DFT results

| Compound | Symmetry | Case | Theory | Strain-induced change in total energy [meV/atom] | Average in-plane stress (σ_xx + σ_yy)/2 (tensile > 0) [GPa] |
|---|---|---|---|---|---|
| monoclinic GaInPAs | Pm | under biaxial strain of +3% in the (100) plane, other dimensions fixed | PBEsol | 20.05 | 4.226 |